{"compound": "CrB-type BTa", "system": "biaxially strained by +1.6% in the (001) plane, cell otherwise fixed", "method": "TM", "electronic density of states near the Fermi level (within about 0.2 eV) [states/eV per atom]": 0.224, "mean Fermi velocity ⟨vF⟩ [10⁵ m/s]": 6.329, "total energy per atom referenced to zero strain [meV atom⁻¹]": 12.32, "average of the two in-plane principal stresses (tension taken as positive) [GPa]": 10.76}
{"compound": "CuGeF6", "space_group": "P-1", "system": "-0.5% biaxial strain in the (001) plane", "method": "r²SCAN", "remark": "without LO-TO splitting", "highest-frequency Γ mode without LO–TO splitting [cm⁻¹]": 658}